Simulation summary

Q: What does DFT (r2SCAN) give for KMn2Cl7 (Cmmm) (remark: not the ground state)?
A: The electron effective mass m* is 0.57 mₑ.

Task: estimate the hybrid DFT (HSE06) result for SnS2 (Fd-3m, cubic) (at 2 GPa).
Answer: electron effective mass m* 0.39 mₑ

Task: estimate the BEEF-vdW result for PtF4 (I4_1md, tetragonal) (remark: doubtful: the cell's symmetry or starting geometry may have kept it from a lower structure).
Answer: electron effective mass m* 4.23 mₑ

Q: What does DFT (r2SCAN) give for RuHfCl6 (P-31m, trigonal) (remark: doubtful)?
A: The electron effective mass m* is 1.93 mₑ.

Q: What does rev-vdW-DF2 give for montroydite (HgO) (Pnma)?
A: The electron effective mass m* is 1.10 mₑ.

Q: What does DFT (r2SCAN) give for Ca5B3O9F (Cm, monoclinic) (+6.75% shear strain between [100] and [010])?
A: The electron effective mass m* is 0.57 mₑ.

Q: What does r2SCAN+D3(BJ) give for C8H8OS2 (P-1, triclinic) (+0.5% biaxial strain in the (001) plane)?
A: The electron effective mass m* is 4.63 mₑ.

Task: estimate the DFT-PBEsol result for WTl3O3F3 (R3, rhombohedral) (at 2 GPa).
Answer: electron effective mass m* 0.67 mₑ

Q: What does GLLB-SC give for Al2SSe2 (Cc, monoclinic) (+1% uniaxial strain along [001])?
A: The electron effective mass m* is 0.28 mₑ.

Task: estimate the hybrid DFT (HSE06) result for Be2Zn5S7 (R3m).
Answer: electron effective mass m* 0.27 mₑ

Q: What does TASK give for HfTiO4 (Pm) (remark: doubtful)?
A: The electron effective mass m* is 2.77 mₑ.

Task: estimate the rev-vdW-DF2 result for GeBi2Sb2S7 (P3m1, trigonal).
Answer: electron effective mass m* 0.21 mₑ

Q: What does DFT (LDA) give for Zn6SSe2Te3 (Amm2)?
A: The electron effective mass m* is 0.08 mₑ.

Task: estimate the DFT-PBEsol result for KRbC2O2 (Cmcm, orthorhombic) (-3% uniaxial strain along [010]).
Answer: electron effective mass m* 0.64 mₑ

Q: What does OFR2 give for AlInCaSe4 (I-4, tetragonal) (-1% biaxial strain in the (100) plane)?
A: The electron effective mass m* is 0.30 mₑ.

Q: What does r2SCAN+D3(BJ) give for C6H14P4O4Te2 (P-1, triclinic) (-2.4% biaxial strain in the (001) plane)?
A: The electron effective mass m* is 0.82 mₑ.

Task: estimate the DFT-PBEsol result for LuBaTe2F (P4/mmm, tetragonal).
Answer: electron effective mass m* 0.21 mₑ

Q: What does vdW-DF give for AlCuMg2Se4 (I-42m, tetragonal)?
A: The electron effective mass m* is 0.17 mₑ.

Task: estimate the r2SCAN+D3(BJ) result for CO2 (P4_2/mnm, tetragonal) (at 3 GPa) (remark: doubtful: two programs disagree under rVV10).
Answer: electron effective mass m* 0.85 mₑ

Q: What does DFT (LDA) give for C4H6N4O3S2 (P-1, triclinic) (at 1 GPa)?
A: The electron effective mass m* is 2.92 mₑ.

Q: What does DFT (r2SCAN) give for AuKCl4 (P2_1/c, monoclinic) (+0.8% uniaxial strain along [010])?
A: The electron effective mass m* is 0.93 mₑ.

Task: estimate the rev-vdW-DF2 result for WSe2 (P-6m2, hexagonal) (-1.5% biaxial strain in the (0001) plane).
Answer: electron effective mass m* 0.47 mₑ

Task: estimate the DFT-PBEsol result for cubic PbZrO3 (Pm-3m).
Answer: electron effective mass m* 0.26 mₑ

Q: What does r2SCAN+D3(BJ) give for 3R-WS2 (R3m) (+1.5% shear strain between [1-100] and [11-20]) (remark: doubtful)?
A: The electron effective mass m* is 0.57 mₑ.